reaction Ru(hfac)2(CO)2* + H* → Ru(hfac)(CO)2* + Hhfac* on Ru(0001), Hhfac: hexafluoroacetylacetone (enol), hfac: hexafluoroacetylacetonate
functional: RPBE//rev-vdW-DF2
remark: this method puts whole depositions too far uphill
reaction energy with each species adsorbed separately: -1.06 eV

O-transfer step from adsorbed MoOBr2 to the Mo(321) surface, MoOBr2* → MoBr2* + O*
functional: optB88-vdW//rev-vdW-DF2
remark: this method puts whole depositions too far uphill; a pose with a barely broken bond is lower
reaction energy with each species adsorbed separately: -0.57 eV